Calculated properties

Formula & Space group & Case & Functional & Remark & Result \\
\hline
(001) Ta2Cr surface & I4/mmm, no. 139 & 19.3 Å thick film & MACE-MPA-0 (machine-learned potential) & - & specific surface energy 2.6 J/m² \\
Cs2NaVI6 & P-3m1 & neutral Ar interstitial, 30-atom cell, from the pure elements & DFT-r2SCAN & doubtful: the cells may be in different spin or electronic states, so their differences needn't come from the stated change & defect formation energy 0.1 eV \\
Cr2GaC & R3m, no. 160 & - & PET-OMat-S (machine-learned potential) & - & lowest ω_opt(Γ) (< 0 if imaginary) 124.9 1/cm \\
SrMgPtGa2 & C2 & Ba substituting for Sr, 1 in 5 & DFT-HSE06 & - & mean density of states in a window of roughly ±0.4 eV centred on EF 0.414 states/eV per atom \\
TaIrCo4 & F-43m, no. 216 & Rh_{Co}, site fraction 1/16 & DFT-r2SCAN & - & mean density of states in a window of roughly ±0.4 eV centred on EF 0.977 states/eV per atom; spin polarisation near the Fermi level -56.37 %; total magnetization of the cell 27.78 Bohr magnetons; largest single-site spin moment (m_max) 1.906 Bohr magnetons \\
Ti6NbMoCo4 & I4/mmm & - & MACE-MPA-0 (machine-learned potential) & - & shear modulus (VRH average) 37.60 GPa; VRH Young's modulus 104.5 GPa; Γ-point frequency of the computational cell's topmost phonon branch 290.2 1/cm; ΔE_mix vs. P4/mmm Ti3MoCo2 and P4/mmm Ti3NbCo2 13.16 meV/atom; ν (Hill average) 0.390; longitudinal acoustic velocity (polycrystalline average) 5.497 km s⁻¹ \\
Sr4TiCoO8 & Cmmm, no. 65 & As_{O} (next to 1 Co), site fraction 1/16 & SOGGA & doubtful: it includes the strain energy of another functional's geometry & substitution energy 6.0 eV \\
Mo3Ge2Si4 & I4/mmm, no. 139 & - & SevenNet-0 (machine-learned potential) & - & enthalpy of formation -0.4 eV per atom \\
(110) TaMn surface & Pm-3m, no. 221 & 6.4 Å thick film & r2SCAN+rVV10 & - & specific surface energy 3.3 J/m² \\
Cu2Al3 & P-3m1, no. 164 & - & SOGGA11 & - & mean density of states in a window of roughly ±0.4 eV centred on EF 0.309 states/eV per atom \\
Zn2HfO4 & Imma, no. 74 & Sb_{Zn} (4-fold site), site fraction 1/8 & DFT-r2SCAN & - & substitution energy 3.7 eV \\
(110) Ag7Cu3 surface & P4/mmm, no. 123 & 8.1 Å thick film & DFT-r2SCAN & - & specific surface energy 1.1 J/m² \\
Ag4In5 & - & (100)-cut slab, roughly 10 Å in thickness, outermost In sites occupied by Au & rev-vdW-DF2 & doubtful: the cells may differ in a second way, such as a distortion that only some of them made, so their differences needn't come from the stated change & electron work function 4.4 eV \\
Mg2Au2Ag3 & C2/m & - & DFT (LDA) & - & mean density of states in a window of roughly ±0.2 eV centred on EF 0.265 states/eV per atom \\
TiCu6GeSe8 & I-4m2, no. 119 & I_{Se} (next to 3 Cu and 1 Ti), site fraction 1/16 & DFT-HSE06 & - & mean density of states in a window of roughly ±0.4 eV centred on EF 0.385 states/eV per atom \\
stannite Cu2ZnSnS4 & - & Se_{Cu}, site fraction 1/10 & PET-OMat-S+D3(BJ) (machine-learned potential) & - & substitution energy 2.0 eV \\